## monoclinic AgSb$_{2}$Se$_{3}$Cl in C2/m, no. 12
r2SCAN meta-GGA results
ion-clamped dielectric constant: 13.03

## monoclinic KIO$_{3}$ in Pc, no. 7
r2SCAN meta-GGA results
ion-clamped dielectric constant: 3.23
min ω$_{opt}$(Γ): 42 cm^-1
ω$_{max}$(Γ) with LO–TO splitting: 814 cm^-1
average frequency ω$_{avg}$ of the polar lattice vibrations: 81 cm^-1

## NaGaCl4 in I-42m
r2SCAN meta-GGA results
ion-clamped dielectric constant: 2.64

## tetragonal Sm$_{2}$WSiO$_{8}$ in I-4, no. 82
r2SCAN meta-GGA results
ion-clamped dielectric constant: 4.09
wavenumber of the softest optical phonon: 50 cm^-1
ω$_{max}$(Γ) with LO–TO splitting: 940 cm^-1
width of the range with a negative dielectric constant within the 770–1250 cm⁻¹ window: 105 cm^-1

## tetragonal Tl$_{4}$SnS$_{3}$ in P4/ncc, no. 130
r2SCAN meta-GGA results
ion-clamped dielectric constant: 12.06

## ZrTi2S6 in C2/m
r2SCAN meta-GGA results
ion-clamped dielectric constant: 11.96

## wurtzite GaSb
HSE06+D3 results
ion-clamped dielectric constant: 12.42
min ω$_{opt}$(Γ): 40 cm^-1
ω$_{max}$(Γ) with LO–TO splitting: 247 cm^-1
expt.: GaSb (cubic, F-43m): electronic permittivity 14.44 (298 K)

## orthorhombic Na$_{2}$SrGeO$_{4}$ in Cmc2$_{1}$, no. 36
r2SCAN meta-GGA results
ion-clamped dielectric constant: 2.95
min ω$_{opt}$(Γ): 66 cm^-1
ω$_{max}$(Γ) with LO–TO splitting: 762 cm^-1
average frequency ω$_{avg}$ of the polar lattice vibrations: 113 cm^-1

## monoclinic Li$_{3}$ClF$_{6}$ in C2/m, no. 12
HSE06 hybrid DFT results
ion-clamped dielectric constant: 2.28
min ω$_{opt}$(Γ): -103 cm^-1
ω$_{max}$(Γ) with LO–TO splitting: 761 cm^-1

## jeppeite (K$_{2}$Ti$_{6}$O$_{13}$)
HSE06 hybrid DFT results
ion-clamped dielectric constant: 4.34
min ω$_{opt}$(Γ): 89 cm^-1
ω$_{max}$(Γ) with LO–TO splitting: 979 cm^-1

## tetragonal Li$_{2}$PbSnS$_{4}$ in I-42m, no. 121
r2SCAN meta-GGA results
ion-clamped dielectric constant: 6.76
min ω$_{opt}$(Γ): -16 cm^-1
ω$_{max}$(Γ) with LO–TO splitting: 417 cm^-1

## monoclinic Ba$_{2}$LaNbO$_{6}$ in C2/m, no. 12
r2SCAN meta-GGA results
ion-clamped dielectric constant: 4.49
min ω$_{opt}$(Γ): 64 cm^-1
ω$_{max}$(Γ) with LO–TO splitting: 763 cm^-1
average frequency ω$_{avg}$ of the polar lattice vibrations: 118 cm^-1

## rhombohedral BaPb$_{3}$S$_{4}$ in R-3m, no. 166
r2SCAN meta-GGA results
ion-clamped dielectric constant: 9.21
min ω$_{opt}$(Γ): 25 cm^-1
ω$_{max}$(Γ) with LO–TO splitting: 258 cm^-1
average frequency ω$_{avg}$ of the polar lattice vibrations: 27 cm^-1

## NaNO in P-1
r2SCAN meta-GGA results
ion-clamped dielectric constant: 2.58
min ω$_{opt}$(Γ): 79 cm^-1
ω$_{max}$(Γ) with LO–TO splitting: 1418 cm^-1

## monoclinic RhTeCl in C2/m, no. 12
r2SCAN meta-GGA results
ion-clamped dielectric constant: 9.92

## CaAs2O6 in P-31m
r2SCAN meta-GGA results
ion-clamped dielectric constant: 3.35
min ω$_{opt}$(Γ): 193 cm^-1
ω$_{max}$(Γ) with LO–TO splitting: 786 cm^-1

## trigonal Rb$_{2}$ZrF$_{6}$ in P-3m1, no. 164
r2SCAN meta-GGA results
ion-clamped dielectric constant: 2.20

## tetragonal Na$_{2}$MgSiS$_{4}$ in I-4, no. 82
r2SCAN meta-GGA results
ion-clamped dielectric constant: 3.65
min ω$_{opt}$(Γ): 79 cm^-1
ω$_{max}$(Γ) with LO–TO splitting: 561 cm^-1
average frequency ω$_{avg}$ of the polar lattice vibrations: 118 cm^-1

## Ba2ZrSe4 in I4/mmm
r2SCAN meta-GGA results
ion-clamped dielectric constant: 7.65

## HgUO4 in R-3m
r2SCAN meta-GGA results
ion-clamped dielectric constant: 7.52

## FeOCl-type ZrNBr
r2SCAN meta-GGA results
ion-clamped dielectric constant: 5.18

## monoclinic Na$_{2}$MoO$_{3}$S in P2$_{1}$/m, no. 11
r2SCAN meta-GGA results
ion-clamped dielectric constant: 3.08

## rhombohedral LuAuO$_{2}$ in R-3m, no. 166
HSE06 hybrid DFT results
ion-clamped dielectric constant: 4.92
min ω$_{opt}$(Γ): 83 cm^-1
ω$_{max}$(Γ) with LO–TO splitting: 677 cm^-1

## monoclinic CaPd$_{2}$I$_{6}$ in C2/m, no. 12
r2SCAN meta-GGA results
ion-clamped dielectric constant: 6.96